formula	system	theory	remark	peak interlayer shear stress (out of AcBbA CbBaC stacking) [MPa]
bilayer of α-In2Se3-type In2Te3 (fourfold side down) on α-In2Se3-type In2Te3 (fourfold side up) sliding from AcBbA BaAcB to AcBbA CbBaC stacking	atomic planes listed from the bottom, A/B/C for anions and a/b/c for cations	rev-vdW-DF2	not checked against measurements; rough, as the fitted sliding curve is poor; sensitive to the choice of valence shells	405